fcc La (Fm-3m), (311)-oriented surface | r2SCAN | work function: 2.93 eV; vs measured: La (α, hexagonal, P63/mmc): work function = 3.5 eV
Pr4InTe3 (Pm-3m) | Meep, on r2SCAN | wire-grid extinction ratio at 365 nm: 18.1 dB | wire-grid transmittance at 365 nm: 69 %